Computed values

r2SCAN meta-GGA gives an O atom (bonded to 2 In and 1 Ga; 3.94 Å from the defect) at interstitial H (charge +1; as a hydroxyl; nearest metals Ga at 2.3 Å, In at 2.5 Å, Zn at 2.5 Å, In at 2.8 Å and In at 3.4 Å) in amorphous InGaZnO4 (remark: such values missed their lab check; a learned potential made the glass; includes a lasting rearrangement of the glass) a ¹⁷O quadrupolar coupling constant C_Q of 3.93 MHz and an electric-field-gradient (EFG) asymmetry η of 0.88.
LAK on r2SCAN geometries predicts that an O atom (bonded to 1 In, 1 Ga and 1 Zn; to 1 In, 2 Ga and 1 Zn without the defect; 3.02 Å from the defect) at interstitial H (charge +1; as a hydroxyl; nearest metals Zn at 2.4 Å, Zn at 2.4 Å, Zn at 2.5 Å, Ga at 2.6 Å and Zn at 2.6 Å) in amorphous In-Ga-Zn oxide (In:Ga:Zn = 1:3:6) (remark: such values missed their lab check; a learned potential made the glass) has a ¹⁷O quadrupolar coupling constant C_Q of 3.80 MHz.
r2SCAN meta-GGA gives an O atom (bonded to 2 Ga and 1 Zn; 2.61 Å from the defect) at interstitial H (charge -1; as H on metal; nearest metals Ga at 1.8 Å, In at 2.1 Å, Ga at 2.5 Å, Zn at 2.6 Å and Ga at 2.6 Å) in amorphous 1:3:2 indium-gallium-zinc oxide (remark: such values missed their lab check; a learned potential made the glass; usually not the lowest form at this charge) a ¹⁷O quadrupolar coupling constant C_Q of 5.86 MHz and an electric-field-gradient (EFG) asymmetry η of 0.68.
LAK on r2SCAN geometries predicts that an O atom (bonded to 1 In and 2 Ga; 2.59 Å from the defect) at interstitial H (charge -1; as H on metal; nearest metals In at 1.7 Å, In at 3.0 Å, Ga at 3.1 Å, Ga at 3.3 Å and Ga at 3.6 Å) in amorphous In-Ga-Zn oxide (In:Ga:Zn = 2:3:1) (remark: such values missed their lab check; a learned potential made the glass; usually not the lowest form at this charge) has a ¹⁷O quadrupolar coupling constant C_Q of 5.44 MHz.